First-principles data

- Mg₃AlB₈ in P6/mmm: MS-B86bl calculated bandgap 0.0 eV
- BiAlTe₃ in P2₁/m: HSE06 calculated smallest valence-to-conduction band gap at the same k-point 0.604 eV, directional harmonic mean hole mass ⟨1/m_h*⟩⁻¹ 0.603 m_e